Computed values

Within rev-vdW-DF2, fluorine adatom on a clean tungsten (110) surface (surface concentration 0.88E14 cm-2) is found to have a shortest F-W bond length between adsorbate and surface of 2.14 Å.